DFT results

Q: What does DFT (LDA) give for the (101) surface of Ir4Cu [I4/m] (12.8 Å film) (remark: doubtful: it includes the strain energy of another functional's geometry)?
A: The surface energy σ is 3.34 J m-2.

Q: What does SevenNet-l3i5 (machine-learned potential) give for the Sc(i)^× defect in discandium carbide [R-3m, no. 166] (36-atom cell, Sc-rich)?
A: The E_f is 3.85 eV.